GGA-PBEsol run on RhHfGe (space group P31m, #157), neutral germanium-on-hafnium antisite defect (GeHf), periodic cell with 27 atoms finished: density of states N(E) averaged over approximately E_F ± 0.4 eV = 0.522 states/eV per atom
GGA-PBEsol run on Li3SbNi2O6 (space group C2/m, #12), neutral native lithium interstitial (Li_{i}), 36-site supercell, all Δμ = 0 relative to the elemental phases finished: E_form = 0.22 eV
HISS run on AcZnPO (space group P4/nmm) finished: calculated smallest direct gap = 1.569 eV, hole effective mass (harmonic mean over directions) = 0.412 m₀
optPBE-vdW run on Y5Sn3 (space group I4/mcm), (101) surface, 10.8 Å film (remark: doubtful: it includes the strain energy of another functional's geometry) finished: specific surface energy = 1.02 J m-2